* RbLiU<sub>2</sub>Se<sub>4</sub> (Cmcm): r²SCAN+rVV10 net magnetization 0.31 T
* Sc<sub>6</sub>NiAl<sub>2</sub> (P-62m): DFT-r2SCAN net magnetization 0.19 T, spin polarization of the density of states at the Fermi level 61 %
* Sc6Ni2Sb (Immm): DFT-r2SCAN net magnetization 0.045 T, spin polarization of the density of states at the Fermi level 23 %
* Rb<sub>2</sub>CrNpSe<sub>4</sub> (P2/m): r²SCAN+rVV10 net magnetization 0.36 T, spin polarization of the density of states at the Fermi level 100 %